First-principles data

crystal & symmetry & functional & result \\
\hline
B2Co2Y & C2/c & DFT (r2SCAN) & mean Bader effective charge QB of Y 1.74 e; mean Bader effective charge QB of Co -0.28 e; mean Bader effective charge QB of B -0.59 e \\
ScTi3 & P63/mmc & DFT (r2SCAN) & Sc 3d contribution to N(EF) in states per eV per Sc atom 0.43; Ti 3d contribution to N(EF) in states per eV per Ti atom 0.88 \\
O4PZr & Cm & DFT (r2SCAN) & heat of formation -2.95 eV/atom \\
PdRh2Sn3Y3 & P-62m & DFT (r2SCAN) & calculated SOC-corrected band gap 0.00 eV \\
CaO4RuSr & I4mm & hybrid DFT (HSE06) & calculated electronic band gap 0.00 eV \\
MgNdPt & P-62m & DFT (r2SCAN) & Nd 5d contribution to N(EF) in states per eV per Nd atom 1.33; Pt 5d contribution to N(EF) in states per eV per Pt atom 0.19 \\
AgBr6KMn & P312 & r2SCAN+U+rVV10 & CBM effective mass 4.70 m0 \\
YCuGe2 & P21/m & DFT (r2SCAN) & ⟨V_Bader⟩(Y) 16.0 Å³; ⟨V_Bader⟩(Cu) 14.3 Å³; ⟨V_Bader⟩(Ge) 21.8 Å³ \\
Ag5Au7 & C2/m & DFT (r2SCAN) & heat of formation -0.07 eV/atom \\
Mg3(BO3)F3 & P63/m & r2SCAN with spin–orbit coupling & bandgap (r2SCAN, SOC included) 6.42 eV \\
BaO8V3 & P-1 & r2SCAN+U & electron effective mass at 23° from the normal to the bc plane 2.4 m0; electron effective mass me* (5° off the b-axis) 5.2 m0; electron m* at 4° relative to the a–b plane normal 17 m0 \\
Sc4TiAs5 & I4/m & DFT (r2SCAN) & color coordinate L* 72; CIE a* -1; CIELAB b* 1; C*ab 1 \\
In2Ir3S2 & R-3m & DFT (r2SCAN) & imaginary part of the dielectric constant due to interband transitions at 3 eV 8.8; imaginary part of the dielectric constant due to interband transitions at 5 eV 9.6 \\
Mg2CuGe2 & C2/m & DFT (r2SCAN) & 450 nm reflectance 60 %; 550 nm reflectance 52 %; 633 nm reflectance 49 %; 650 nm reflectance 49 % \\
O6TaTi2 & C2/m & hybrid DFT (HSE06) & maximum absolute local magnetic moment on Ti (atomic-sphere integration) 0.33 Bohr magnetons \\
C16H24B2P2 & P-1 & r2SCAN+rVV10 & per-atom electron population of the occupied C(2p) states 3.2; normalized first moment of the occupied C 2p projected density of states about the VBM -4.41 eV; per-atom electron population of the occupied H(1s) states 0.8; normalized first moment of the occupied H 1s projected density of states about the VBM -4.07 eV; per-atom electron population of the occupied B(2p) states 2.9; normalized first moment of the occupied B 2p projected density of states about the VBM -1.19 eV \\
AsCaGa & Cmcm & DFT (r2SCAN) & imaginary part of the dielectric constant due to interband transitions at 0.5 eV 2.3; imaginary part of the dielectric constant due to interband transitions at 0.75 eV 2.1; imaginary part of the dielectric constant due to interband transitions at 1 eV 2.0; imaginary part of the dielectric constant due to interband transitions at 1.25 eV 2.1; imaginary part of the dielectric constant due to interband transitions at 1.5 eV 3.4; imaginary part of the dielectric constant due to interband transitions at 2 eV 5.5 \\
Li10Zn3Ge4O16 & P1 & r2SCAN shifted to the HSE06 gap & absorption threshold for vertical transitions at α = 1 μm⁻¹ 5.29 eV; calculated absorption onset energy minus bandgap 0.09 eV; absorption threshold for vertical transitions at α = 10 μm⁻¹ 5.75 eV; direct optical absorption coefficient α at λ = 589 nm 0.00 per μm; ideal solar cell efficiency for a 0.5 μm thick absorber with direct absorption only 0.0 % \\
Ag2In6Sn & C2/m & DFT (r2SCAN) & unscreened intraband plasma energy 6.17 eV; smallest principal value of unscreened ħω_p 5.90 eV; lowest plasmon excitation energy 10.94 eV; Q_LSP (−ε′/ε″) at 633 nm 1.3; total solar absorptance of an opaque surface 19 %; daylight transmission at 10 nm thickness 19 % \\
Ga7La2Ni & I41md & DFT (r2SCAN) & mean atomic volume 19.4 Å³/atom \\
Ba2In4GaGe3 & P-4m2 & DFT (r2SCAN) & real relative permittivity (n² − k²) at 633 nm 4.1; optical dielectric constant (imaginary part, 633 nm) 23 \\
CaF12Sb2 & P-1 & r2SCAN+rVV10 & dE_g/dP -2.0 meV/GPa; calculated volume deformation potential of the band gap aV 0.04 eV; calculated volume deformation potential of the minimum direct band gap 0.08 eV; bulk modulus −V(∂P/∂V) 18.9 GPa \\
Fr2Hg3Sn2S8 & P-1 & r2SCAN+rVV10 & ⟨V_Bader⟩(Fr) 42.1 Å³; ⟨V_Bader⟩(Hg) 25.2 Å³; ⟨V_Bader⟩(Sn) 17.9 Å³; ⟨V_Bader⟩(S) 30.9 Å³ \\
CN3Zr4 & R-3m & DFT (r2SCAN) & mean atomic volume 12.3 Å³/atom \\
EuBiVO5 & P-1 & DFT (r2SCAN) & density of states at the Fermi energy including spin-orbit interaction 0.67 per eV per atom \\
Au2Ca3Sb & P-3m1 & DFT (r2SCAN) & imaginary part of the dielectric constant due to interband transitions at 0.5 eV 35; imaginary part of the dielectric constant due to interband transitions at 0.75 eV 21; imaginary part of the dielectric constant due to interband transitions at 1 eV 28; imaginary part of the dielectric constant due to interband transitions at 1.25 eV 23; imaginary part of the dielectric constant due to interband transitions at 1.5 eV 23; imaginary part of the dielectric constant due to interband transitions at 2 eV 17 \\
Ba2Pd4ZnGe3 & P-4m2 & DFT (r2SCAN) & unscreened plasma frequency 4.08 eV; vF,rms 4.85 ×10⁵ m/s; ρ·λ 15.7 ×10⁻¹⁶ Ω m²; minimum plasma frequency 3.01 eV; maximum plasma frequency 4.53 eV; ρλ product along the best axis 12.6 ×10⁻¹⁶ Ω m² \\
La4RuAg3 & P4/mmm & DFT (r2SCAN) & largest sphere-integrated spin magnetisation 0.43 Bohr magnetons \\
F6HgNaRb2 & I4/m & DFT (r2SCAN) & basal-plane hole effective mass 9.7 m0; mh* along c 3.8 m0 \\
AgS2Yb & I41/amd & DFT (r2SCAN) & calculated density 6.81 g/cc \\
BaBr8CdPb2 & P2/m & r2SCAN+rVV10 & E above hull 81 meV/atom; atomisation energy per atom 3.15 eV/atom; calculated density 5.07 g/cc; E_form (SOC) -1.298 eV/atom \\
Ca10Pt7Si3 & P63/mcm & DFT (r2SCAN) & heat of formation -1.00 eV/atom \\